Mg-doped (11-23)[1-100] symmetric tilt GB in hcp Ru, substituting for Ru 3.1 Å from the boundary plane, one solute atom per 0.83 nm² / r2SCAN (remark: this method missed its lab check) / E<sub>seg</sub> relative to a substitutional site in bulk Ru (negative if bound): -0.29 eV